Simulation summary

We ran DFT-r2SCAN on HfO2 in the tetragonal P42/nmc structure with Gd replacing 6.25% of the cations, charge-balanced by vacancies on 1.56% of the O sites (clamped to the polar phase's (001) plane at 0% biaxial strain, in its own lowest orientation, one quasi-random Hf30Gd2O63 cell) (remark: not checked against measurements; the tetragonal cell is distorted, and is tetragonal only on average) and found that its median of the three pseudocubic lattice parameters is 5.112 angstrom.
When F⁻-induced Si–N bond scission in SiF3-NHSiH3 (a cluster representing silicon nitride) in water (6 further explicit waters, etchant at 1 mol/L, associative path) is calculated with r²SCAN-D4/SMD//B3LYP-D4 (remark: this method missed its lab check; the change with temperature is unreliable; another path, with a much lower barrier, may be taken instead; ωB97M-V's Si-N barriers are far below those from measured etch rates), the base-10 logarithm of the per-bond Eyring rate in s⁻¹ at 80 °C and an etchant concentration of 1 mol L⁻¹ is 8.5.
We ran ωB97M-V/SMD//B3LYP-D4 on the aqueous cleavage of the Si-N bond of SiF3-N(SiH3)2 (a cluster model of silicon nitride) by acid hydrolysis with H3O⁺ (1 further explicit water, etchant at 1 mol/L, an alternative to the lowest path found, associative path) (remark: this method missed its lab check; with so few waters the barrier may be far off; ωB97M-V's Si-N barriers are far below those from measured etch rates) and found that its free energy of activation ΔG_act (25 °C, max. rise from reactants or any prior minimum) is 91.9 kJ/mol.
When an O vacancy near the interface of HfO2 on Ga-terminated GaAs(001) (5.7 Å into the amorphous HfO2 from interface 2, the lower cation-terminated (001) face of GaAs against HfO2, at a site bonded to 3 Hf, Fermi level at the VBM of GaAs, against O2 molecules) is calculated with DFT-HSE06 (remark: one site in one model; includes a wider rearrangement of the stack; the defect moves or rebonds away from this site; a lower structure may be missing; not checked against measurements), the ΔH_f (q = +2) is 1.40 eV.
We ran DFT-HSE06 on (Al_WV_Se) pair in suspended monolayer 2H-WSe2 (remark: such sites, shapes and spins missed their lab check) and found that its total magnetic moment (spin only) in charge state -1 is 0.0 μ_B, its d_NN(Al–Se), q = -1 is 2.42 angstrom, its q_Bader(Al), charge state -1 is 2.23 e, its total magnetic moment (spin only) in charge state -2 is 1 μ_B, its d_NN(Al–Se), q = -2 is 2.42 angstrom and its q_Bader(Al), charge state -2 is 2.24 e.
When Ru(Me-amd)2(CO)2 adsorbed on Ru(0001) precovered with 5.7 CO per nm² (1.59 nm² cell, Me-amd: N,N'-dimethylacetamidinate) is calculated with rev-vdW-DF2, the nearest-neighbour distance from adsorbate Ru to surface Ru is 2.75 angstrom, the nearest surface Ru distance from adsorbate N is 2.13 angstrom, the nearest surface Ru distance from adsorbate H is 1.98 angstrom, the nearest surface Ru distance from adsorbate C is 2.01 angstrom, the longest C-N bond length in the adsorbate is 1.48 angstrom and the d_C–C of the adsorbed species is 1.50 angstrom.
When the reaction Mg-O-H* + TiCl4 → Mg-O-TiCl3* + HCl (next cycle's ligand exchange; following O-H* + MgCp2 → O-Mg(C5H5)* + CpH and then O-Mg(C5H5)* + H2O → O-Mg(OH)* + CpH; the grafted Mg is bonded to two O and one OH of the surface) on α-cristobalite SiO2(101) with a single-silanol surface concentration of 4.9 × 10¹⁴ cm⁻² (1.63 nm² cell) is calculated with r²SCAN+rVV10 (remark: not checked against measurements; the reference surface relaxed to a lower form; the starting fragment isn't quite the equation's), the ΔE from infinitely separated reactants to infinitely separated products is -0.48 eV, the reaction energy at the best site found, after byproduct desorption and relative to the separated reactants is -0.56 eV, the energy of the adsorbed products relative to the separated reactants, prior to desorption is -0.87 eV and the energy cost of releasing the product molecule from the surface into the gas phase is 0.40 eV.
We ran DFT-HSE06 on a substitutional vanadium impurity at the La site in hexagonal La2O3 (net spin 0 μB at charge +2 and 1 μB at charge +1) (remark: such energies were too low in their lab check) and found that its vertical emission energy for radiative electron capture at charge state +2 is 1.31 eV and its vertical photoionisation energy for electron release from charge state +1 is 4.12 eV.
We ran HSE06 on r²SCAN geometries on a Ga atom (bonded to 4 O; 3.21 Å from the defect) at an O vacancy (charge +2; the missing O was bonded to 2 Ga and 2 Zn; nearest metals Ga at 2.2 Å, Zn at 2.4 Å, Zn at 2.5 Å, Ga at 2.6 Å and Ga at 3.2 Å) in amorphous GaZnO_x (Ga/Zn = 1/1) (remark: such values missed their lab check; a learned potential made the glass) and found that its nuclear quadrupole coupling constant C_Q of ⁷¹Ga is 13.6 MHz.
When a substitutional N impurity at the O site (N_O) in tetragonal ZrSiO4 [I41/amd] (net spin 2 μB at charge +3 and 1 μB at charge +2, in a metastable form at charge +2) is calculated with DFT-r2SCAN (remark: one charge is never the lowest (negative U); the same atoms are lower as another defect; such barriers missed their lab check, and real ones can be far lower), the electron capture barrier from Marcus theory (initial charge state +3) is 1.23 eV, the classical barrier to hole trapping by the defect in charge state +2, from configuration-coordinate curves is 0.06 eV and the Marcus-theory energy barrier to hole capture, initial charge +2 is 0.07 eV.
We ran DFT-HSE06 on the Bi–vacancy pair (Bi_Ge–V_Ge) in diamond-cubic Ge [Fd-3m] (in its lowest form at each charge) and found that its minimum principal component of the elastic dipole tensor for q = 0 (positive = expansive) is -5.5 eV, its intermediate eigenvalue of the elastic dipole tensor in charge state 0 (positive for lattice expansion) is -0.3 eV and its P_1 in the 0 charge state (elastic dipole principal values ordered P_1 ≥ P_2 ≥ P_3, positive for dilatation of the crystal) is 0.7 eV.
We ran binary-encounter-Bethe (BEB) theory on G0W0 levels//ωB97X-D3(BJ) on gaseous WF5(OSiMe3) (name: pentafluoro(trimethylsiloxo)tungsten) (remark: not checked against measurements) and found that its total EI cross section (100 eV) is 22.7 Å², its total EI cross section (200 eV) is 19.6 Å², its total EI cross section (500 eV) is 12.3 Å² and its total EI cross section (1000 eV) is 7.64 Å².